First-principles data

When N3RuSr3 (P6_3/m) is calculated with r2SCAN, the magnetization M is 0.00 Bohr magnetons per atom. We ran PBE on SmCrO3 (samarium chromite) (Pnma) (remark: 4f moments left out) and found that its magnetization M is 0.00 Bohr magnetons per atom.